DFT results

[r2SCAN on r2SCAN+rVV10 geometries] free-standing (101) slab of tetragonal (P42/nmc) Hf₀.₅Zr₀.₅O₂ with 5 cation layers, hkl relative to a 3.6 Å × 3.6 Å × 5.2 Å cell, alternating Hf and Zr cation planes, each surface covered with 4 H₂O per 45 Å² cell (remark: the same calculation in r2SCAN+rVV10 missed its lab check; it may have no barrier to the lower form; only metastable): surface energy per unit area (mean of both faces, relative to the crystal and free H2O at 0 K) = -0.32 J/m², average adsorption energy E_ads per H₂O molecule, referenced to the clean slab (negative if favourable) = -1.124 eV
[r2SCAN+rVV10] free-standing HfO₂ slab (parent phase: antipolar orthorhombic Pbca, orientation: (001), cation layers: 6), planes indexed in a 10.0 Å × 5.2 Å × 5.0 Å cell, no surface passivation, after in-plane cell relaxation, using pre-relaxation areas (remark: not checked against measurements): mean cation–O bond length for 2-coordinate O at the surface = 1.97 angstrom, mean net Bader charge of surface O coordinated to 2 metal atoms = -1.22 e, mean cation–O bond length for 3-coordinate O at the surface = 2.11 angstrom, mean net Bader charge of surface O coordinated to 3 metal atoms = -1.30 e, mean cation–O bond length for 4-coordinate O at the surface = 2.18 angstrom, mean net Bader charge of surface O coordinated to 4 metal atoms = -1.33 e
[HSE06//r2SCAN+rVV10] initially bare Ge(100), with buckled dimers (p(2×2)), after adsorbing 4.7 HBr per nm², reaction HBr(g) → HBr(surface, split or whole), 1.28 nm² cell (remark: r2SCAN+rVV10 missed its lab check on metals; a rebuilt layer, which a real surface needn't reach): avg. reaction energy, zero to current coverage = -1.40 eV, mean energy change of the reaction on going from 3.1 nm⁻² to this coverage = -0.28 eV
[r2SCAN+rVV10] rutile TiO₂ with 1 Ti replaced by Mg and 1 oxygen vacancy in a supercell of 16 formula units, minimum-energy configuration among those examined, no residual stress, sp. gr. Cm, rutile parent-cell axes (a ≤ b) (remark: not checked against measurements): a = 4.592 angstrom, b-axis lattice constant = 4.592 angstrom, cell parameter along the c axis = 2.962 angstrom, V_cell/Z = 31.22 Å3, maximum deviation of the cell angles from 90° = 0.8 °
[harmonic transition-state theory on rev-vdW-DF2] the reaction CH2N* → HCN* + H* on Al-terminated Al3Ta(110) (remark: this method missed its lab check on barriers): log10 of the rate constant of the forward reaction in s⁻¹ at 200 °C = -1.6, log10 of the rate constant of the forward reaction in s⁻¹ at 300 °C = 1.0, log10 of the rate constant of the forward reaction in s⁻¹ at 400 °C = 2.9
[HISS] threefold-coordinated C atom (Si_3≡C•) near the interface of SiO₂ on polar 4H-SiC faces, 0.8 Å into the 4H-SiC from interface 2, the C face, (000-1), of 4H-SiC against SiO2, total charge 0, reaction: C-F + H2O → C-OH + HF (remark: one path at one site in one model; not checked against measurements): energy of the transition state relative to the final state = 3.92 eV
[r2SCAN+rVV10] perovskite SrTiO₃ with 1 Ti replaced by Hf in a supercell of 4 formula units, (001)-oriented film under -2% biaxial strain, space group P4, pseudocubic setting with a ≤ b (remark: not checked against measurements; for one orientation of the dopants): a = 3.867 angstrom, b-axis lattice constant = 3.867 angstrom, cell parameter along the c axis = 4.035 angstrom, V_cell/Z = 60.34 Å3, mean interoctahedral B–X–B bond angle = 168.3 °
[DFT-PBEsol] Hf2CuGe4 [Cmcm], r2SCAN structure, axes c < a < b: average Fermi velocity = 5.96 ×10⁵ m/s